CaCdS2O8 in Amm2 by DFT (PBEsol) (remark: doubtful) => hole mass (harmonic mean over directions) 3.362 m_e
K2AgFeF6 in Fm-3m, +1% uniaxial strain along [111] by PBE+U (remark: not the ground state; doubtful) => hole mass (harmonic mean over directions) 1.713 m_e
GaIn$_2$AlAs$_4$ in P$\bar{4}$2m, tetragonal, +0.8% [001] uniaxial strain by r2SCAN meta-GGA => hole mass (harmonic mean over directions) 0.117 m_e, energy relative to the unstrained cell 0.333 meV/atom, uniaxial stress, positive in tension 0.542 GPa
Ga$_3$In$_2$P$_5$ in R3m, rhombohedral, biaxially strained by -2.25% in the (0001) plane, cell otherwise fixed by DFT (PBEsol) => hole mass (harmonic mean over directions) 0.213 m_e, energy relative to the unstrained cell 13.55 meV/atom, mean in-plane stress, positive in tension -4.526 GPa